DFT-PBEsol predicts that PtCd3 intermetallic (space group C2/m) has a volume of 18.2 Å³ per atom.
hybrid DFT (HSE06) gives chalcopyrite GaAgS2 (biaxially strained by +3% in the (110) plane, cell otherwise fixed) a mean distance to the nearest neighbour of 2.394 Å, a shortest distance from Ag to its first shell of neighbours of 2.612 Å and a longest distance from Ag to its first shell of neighbours of 2.656 Å.
DFT-PBEsol gives K2PbHfTe4 (space group P2/m) (at 1.5 GPa) (remark: without LO-TO splitting) a highest zone-center phonon of 165 cm⁻¹.
DFT (r2SCAN) gives ScCuSe2 (space group Pnma) an electron effective mass of 0.79 electron masses.
DFT-PBEsol predicts that AuIn2SbTe2 (space group I-4m2) has a lowest optical phonon at the zone centre (negative if imaginary) of 21.96 cm⁻¹.
hybrid DFT (HSE06) gives the lanthanum carbide La2C (space group P4/mmm) a calculated band gap of 0.00 eV.
DFT (r2SCAN) gives the cadmium zinc tin selenide CdZnSnSe4 (space group I-4) a lattice constant a of 5.842 Å, a lattice constant c of 11.28 Å, a density of 5.285 g/cm³, a mean distance to the nearest neighbour of 2.510 Å, a shortest distance from Zn to its first shell of neighbours of 2.470 Å and a longest distance from Zn to its first shell of neighbours of 2.470 Å.
PET-OMat-S (machine-learned potential) gives Cr6ZnSi (space group P4/mmm) a shear modulus (Hill average) of 87.69 GPa, a Young's modulus (Hill average) of 208.6 GPa, an elastic constant C11 of 243.6 GPa, an elastic constant C12 of 21.28 GPa, an elastic constant C13 of 70.33 GPa and an elastic constant C33 of 196.8 GPa.
hybrid DFT (HSE06) gives the scandium telluride ScTe2 (space group C2/m) a calculated band gap of 0.00 eV.
DFT (r2SCAN) predicts that Fe5Ga intermetallic (space group Cmmm) (biaxial ε_∥ = -0.8%, (001) plane) has a longest distance from Ga to its first shell of neighbours of 3.103 Å and a strain normal to the (001) plane of 1.204 %.
DSH gives cubic BAs (space group F-43m) (+1% axial strain in the [001] direction) a calculated smallest direct gap of 4.101 eV. In experiments on unstrained BAs (F-43m), the smallest direct gap is 4.12 eV (298 K, ellipsometry).
DFT (r2SCAN) gives ordered Pt3Si0.5Ge1.5 (space group C2/m) a lattice constant a of 12.30 Å, a lattice constant b of 3.373 Å, a lattice constant c of 7.641 Å, a density of 14.84 g/cm³, a mean distance to the nearest neighbour of 2.556 Å and a β of the conventional cell of 90.32 °.